Calculated properties

We ran PET-OMAD-S (machine-learned potential) on RuRhPtAl3 in Amm2 (+3% biaxial strain in the (001) plane, other dimensions held) and found that its lowest Γ-point phonon frequency excluding acoustic modes (imaginary reported as negative) is 99.98 cm⁻¹.
When trigonal C1 N1 Ta1 Ti1 in P31m is calculated with LAK, the mean atomic volume is 12 A^3/atom.
We ran DFT-LDA on cubic Ag1 Cu4 Pt1 in F-43m and found that its mean atomic volume is 12 A^3/atom.
When monoclinic Cd1 Cu2 S1 Se1 Si1 Te2 in Cm is calculated with optB86b-vdW, the effective mass of electrons is 0.09 m₀.